DFT results

At the HSE level, GdYH2O2 (space group I-42d) shows a calculated band gap of 4.78 eV.